InGaZnO4 (amorphous, low density, 4.75 g/cm³), Zn atom (bonded to 4 O; 3.52 Å from the defect) at an O vacancy holding one H (charge -1; as H on metal; the missing O was bonded to 1 In and 3 Zn; nearest metals Zn at 1.7 Å, In at 2.0 Å, Zn at 2.3 Å, Zn at 3.1 Å and Zn at 3.2 Å)
functional: r²SCAN
remark: such values missed their lab check; a learned potential made the glass; it may ionize in a larger cell; metals trap two of the electrons, and in HSE06 such forms are almost never as stable as charge +1
nuclear quadrupole coupling constant C_Q of ⁶⁷Zn: 38.5 MHz
EFG asymmetry parameter η: 0.40